Vanadium incorporated on the aluminum sublattice in Al$_{7}$ScN$_{8}$ in Cm (an ordered alloy, on the 2a site with 4 N neighbours at a mean 1.91 Å) was studied in r2SCAN meta-GGA, where its nearest-neighbour distance d$_{NN}$ of V (neighbour: N), charge +1 equals 1.87 Å, its off-center distance of the V dopant, charge state +1 equals 0.06 Å, its nearest-neighbour distance d$_{NN}$ of V (neighbour: N), charge 0 equals 1.95 Å, its off-center distance of the V dopant, charge state 0 equals 0.09 Å, its nearest-neighbour distance d$_{NN}$ of V (neighbour: N), charge -1 equals 2.01 Å and its off-center distance of the V dopant, charge state -1 equals 0.12 Å.